Computed values

the transition state of the gas-phase protolysis ScCp3 + N2H4 → Sc(NH2NH)Cp2 + CpH (step 2 of the 2-step path with 2S+1 = 1) was studied in ωB97X-D3(BJ), where its length of the Sc–C bond that is cleaved in the reaction equals 4.46 Å, its Sc-C MBO (bond broken on reaction) equals 0.00, its length of the H–N bond that is cleaved in the reaction equals 1.34 Å, its H-N MBO (bond broken on reaction) equals 0.34, its r(Sc–N) for the bond made in the reaction equals 2.14 Å and its Mayer bond order of the new Sc–N bond made by the reaction equals 1.16.